Formula; Case; Functional; Remark; Result
heavily B-doped ZnO (P6₃mc) at a doping level of 5.9×10²⁰ cm⁻³ (1.39% of Zn replaced); periodic dopants in the neutral charge state, lattice vectors of the r2SCAN-relaxed undoped host, spin-orbit effects omitted; r2SCAN; the same calculation in HSE06 missed its lab check; "rigid-band optical mass m*_opt along c of the undoped crystal at matched electron density 0.385 m_e; optical effective mass perpendicular to the c axis (undoped host, rigid bands, same electron concentration) 0.401 m_e"
bare Al(111) slab; N atom (bonded to O and N) of intact adsorbed N2O, adsorbate coverage of 0.91 per nm²; PBEsol ΔSCF on r2SCAN+rVV10 geometries; "its lab check passed, but had no case like this; at best metastable, as a reacted form is lower"; BE(N 1s) relative to the Fermi edge with single-line experimental calibration 398.91 eV